Calculated properties

Within r2SCAN, Na2BaSiO4 (I-42m) is found to have a mean Bader charge (Na) of 0.86 e, a mean Bader charge (Ba) of 1.58 e, a mean Bader charge (Si) of 3.29 e and a mean Bader charge (O) of -1.65 e.
monoclinic Ag1 F5 V1 (C2/c) was studied in r2SCAN+U, where its mean Bader charge (Ag) equals 0.88 e, its mean Bader charge (V) equals 2.43 e and its mean Bader charge (F) equals -0.66 e.
Within r2SCAN, tetragonal B2 Eu1 Se4 (I422) is found to have a mean Bader charge (Eu) of 1.49 e, a mean Bader charge (B) of 0.83 e and a mean Bader charge (Se) of -0.79 e.
Within r2SCAN, Ba2Mg4GaGe3 (P-4m2) is found to have a mean Bader charge (Ba) of 1.19 e, a mean Bader charge (Mg) of 1.47 e, a mean Bader charge (Ga) of -1.27 e and a mean Bader charge (Ge) of -2.33 e.
monoclinic Cl6 Hg1 Rb2 U1 (P2₁/m) was studied in r2SCAN+rVV10, where its mean Bader charge (Rb) equals 0.88 e, its mean Bader charge (Hg) equals 0.02 e, its mean Bader charge (U) equals 2.37 e and its mean Bader charge (Cl) equals -0.69 e.
tetragonal Ga11 Hf3 Zn1 Zr1 (P4mm) was studied in r2SCAN, where its mean Bader charge (Hf) equals 1.30 e, its mean Bader charge (Zr) equals 1.27 e, its mean Bader charge (Zn) equals -0.33 e and its mean Bader charge (Ga) equals -0.44 e.
CaAgSn3 (Cmmm) was studied in r2SCAN, where its mean Bader charge (Ca) equals 1.43 e, its mean Bader charge (Ag) equals -0.63 e and its mean Bader charge (Sn) equals -0.27 e.
Within r2SCAN, orthorhombic B4 Cr1 Mn2 (Immm) is found to have a mean Bader charge (Cr) of 1.11 e, a mean Bader charge (Mn) of 0.72 e and a mean Bader charge (B) of -0.64 e.